Calculated properties

With ωB97M-V//ωB97X-D3(BJ), we obtain for the gas-phase dissociative electron attachment e⁻ + AlH2(NMe2) → AlH(NMe2) + H⁻ (remark: not checked against measurements) a 0 K thermochemical limit for the reaction of 2.97 eV. Calculations on the gas-phase dissociative ionization e⁻ + BMe2(OiPr) → BMe(OiPr) + CH3⁺ + 2 e⁻ with CCSD(T)//ωB97X-D3(BJ) (remark: not checked against measurements) yield a 0 K thermochemical limit for the reaction of 14.14 eV. With B2GP-PLYP-D3(BJ)//ωB97X-D3(BJ), we obtain for the gas-phase dissociative ionization e⁻ + Si(OMe)2(OEt) → Si(OMe)(OEt) + OCH3⁺ (rearranged) + 2 e⁻ (remark: not checked against measurements) a 0 K thermochemical limit for the reaction of 10.03 eV. With ωB97M-V//ωB97X-D3(BJ), we obtain for the dissociative (e,2e) ionization of gas-phase FeH(CO)$_{3}$ to CO⁺ and neutral FeH(CO)$_{2}$ (remark: not checked against measurements; a ground state's spin is unsure) a 0 K thermochemical limit for the reaction of 15.52 eV. With B2GP-PLYP-D3(BJ)//ωB97X-D3(BJ), we obtain for the gas-phase dissociative ionization e⁻ + Mo(MeCp)(CO)2(NO) → Mo(MeCp)(CO)(NO)⁺ + CO + 2 e⁻ (remark: not checked against measurements; the double hybrid and the other functionals disagree; spin-contaminated) a 0 K thermochemical limit for the reaction of 10.16 eV. With B2GP-PLYP-D3(BJ)//ωB97X-D3(BJ), we obtain for the gas-phase dissociative electron attachment e⁻ + SiCl2(OSiMe3) → SiCl(OSiMe3) + Cl⁻ (remark: not checked against measurements) a 0 K thermochemical limit for the reaction of -0.72 eV. Calculations on electron-impact ion-pair formation from gas-phase SO(OH)$_{2}$ yielding SO(OH)⁺ and OH⁻ (parent molecule: sulfurous acid) with CCSD(T)//ωB97X-D3(BJ) (remark: not checked against measurements) yield a 0 K thermochemical limit for the reaction of 10.10 eV. With B2GP-PLYP-D3(BJ)//ωB97X-D3(BJ), we obtain for the gas-phase dissociative electron attachment e⁻ + iPrNH2 → CH3CH(CH2)NH2 + H⁻ (parent molecule: isopropylamine) (remark: not checked against measurements) a 0 K thermochemical limit for the reaction of 3.73 eV. Calculations on the gas-phase dissociative electron attachment e⁻ + SiMe3(dmp) → SiMe2(dmp) + CH3⁻ (dmp: 3-dimethylaminopropyl) with ωB97M-V//ωB97X-D3(BJ) (remark: not checked against measurements) yield a 0 K thermochemical limit for the reaction of 3.93 eV. Calculations on the gas-phase dissociative electron attachment e⁻ + AlH2(iBu) → AlH(iBu)⁻ + H with PBE0-D3(BJ)//ωB97X-D3(BJ) (remark: not checked against measurements) yield a 0 K thermochemical limit for the reaction of 2.43 eV. With PBE0-D3(BJ)//ωB97X-D3(BJ), we obtain for electron-impact ion-pair formation from gas-phase ZrI$_{2}$ giving ZrI⁺ and I⁻ (remark: not checked against measurements) a 0 K thermochemical limit for the reaction of 7.37 eV. With PBE0-D3(BJ)//ωB97X-D3(BJ), we obtain for the gas-phase dissociative electron attachment e⁻ + AlHF2 → AlF2 + H⁻ (remark: not checked against measurements) a 0 K thermochemical limit for the reaction of 2.85 eV.